Compound, Symmetry, Case, Functional, Result
hexagonal tungsten (W), P6/mmm, -, r2SCAN-L, average DOS within approximately ±0.2 eV of the Fermi level 1.338 states/eV per atom; average electron speed at the Fermi level 3.424 10⁵ m/s
trigonal BiMoBaO6, P312, -, HSE06, average DOS within approximately ±0.2 eV of the Fermi level 0.219 states/eV per atom
LaIn, Cmcm, -, r²SCAN, average DOS within approximately ±0.2 eV of the Fermi level 0.932 states/eV per atom; average electron speed at the Fermi level 2.155 10⁵ m/s; isotropically averaged Drude plasma energy 1.806 eV; direction-averaged resistivity scaling figure of merit (ρ_0λ) 38.59 10⁻¹⁶ Ω m²
sudovikovite (platinum diselenide), -, +1.5% uniaxial strain along [11-20], vdW-DF2, average DOS within approximately ±0.2 eV of the Fermi level 0.112 states/eV per atom; strain energy per atom 1.634 meV atom⁻¹; σ_uniaxial (tensile > 0) 1.221 GPa